Computed values

With a learned potential, harmonic, on a structure that the potential relaxed and DFT didn't, we obtain for YCuSb2 [P4/nmm] (element: Sb) a wavenumber of the lowest-lying q = 0 optical phonon computed with an ML potential (negative for an unstable mode) of 49 cm-1, a MLIP highest zone-center phonon frequency without the non-analytical correction of 185 cm-1, a minimum phonon frequency over cell-doubling q-points with a machine-learned interatomic potential (negative values denote imaginary frequencies) of 32 cm-1, a largest imaginary phonon frequency from a machine-learning potential (given as negative, 0 if none) of 0 cm-1, a highest phonon wavenumber calculated with a machine-learning force field of 191 cm-1 and a mean phonon frequency ⟨ω⟩ (MLIP) of 124 cm-1.
With a learned potential, harmonic, on a structure that the potential relaxed and DFT didn't, we obtain for the cesium bismuth oxide Cs3BiO4 [Pmn21, orthorhombic] a wavenumber of the lowest-lying q = 0 optical phonon computed with an ML potential (negative for an unstable mode) of -16 cm-1, a minimum phonon frequency over cell-doubling q-points with a machine-learned interatomic potential (negative values denote imaginary frequencies) of -26 cm-1, a largest imaginary phonon frequency from a machine-learning potential (given as negative, 0 if none) of -26 cm-1 and a highest phonon wavenumber calculated with a machine-learning force field of 656 cm-1.
Calculations on the rubidium potassium lead oxide RbKPb2O3 [R32, rhombohedral] with a learned potential, harmonic, on a structure that the potential relaxed and DFT didn't yield a wavenumber of the lowest-lying q = 0 optical phonon computed with an ML potential (negative for an unstable mode) of 50 cm-1, a MLIP highest zone-center phonon frequency without the non-analytical correction of 628 cm-1, a minimum phonon frequency over cell-doubling q-points with a machine-learned interatomic potential (negative values denote imaginary frequencies) of 12 cm-1, a largest imaginary phonon frequency from a machine-learning potential (given as negative, 0 if none) of 0 cm-1, a highest phonon wavenumber calculated with a machine-learning force field of 665 cm-1 and a mean phonon frequency ⟨ω⟩ (MLIP) of 193 cm-1.
Calculations on CuBiSCl2 [Cmcm, orthorhombic] (element: Cu) with PET-OMAD, harmonic (on a structure that the potential relaxed and DFT didn't) yield a wavenumber of the lowest-lying q = 0 optical phonon computed with an ML potential (negative for an unstable mode) of -45 cm-1, a MLIP highest zone-center phonon frequency without the non-analytical correction of 329 cm-1, a minimum phonon frequency over cell-doubling q-points with a machine-learned interatomic potential (negative values denote imaginary frequencies) of -44 cm-1, a largest imaginary phonon frequency from a machine-learning potential (given as negative, 0 if none) of -45 cm-1 and a highest phonon wavenumber calculated with a machine-learning force field of 329 cm-1.